Simulation summary

[a mean-field microkinetic model on RPBE//rev-vdW-DF2 (worse than guessing on published processes)] thermally driven atomic layer deposition of ruthenium on its own (0001) surface with O3 dosed after Ru(cod)(CO)3, doses: 10 Pa for 2 s then 100 Pa for 10 s, with 5 s purges, cod: 1,5-cyclooctadiene (remark: this model missed its lab check; the model has no sink for the precursor's carbon, so any that stays limits growth; etching; that may be false, as this functional puts deposition too far uphill; the cycles swing, perhaps falsely, and their mean is taken; etching may be this functional's error): net areal density of Ru atoms added per cycle at 400 °C = -0.66 atoms/nm²
[a mean-field microkinetic model on optB88-vdW//rev-vdW-DF2 (worse than guessing on published processes)] RuSi deposition on (110)-oriented, Ru/Si-terminated CsCl-type RuSi by thermal ALD with RuH2(PF3)4 dosed before Si3H8, doses: 10 Pa for 2 s then 100 Pa for 10 s, with 5 s purges (remark: this model missed its lab check; growth from the precursor alone may be false; unlimited, CVD-like growth from an endless supply of gas, off the film's composition, with solid SiP favoured): net areal density of Ru atoms added per cycle at 200 °C = 1.4 atoms/nm², net areal density of Si atoms added per cycle at 200 °C = 2.2 atoms/nm²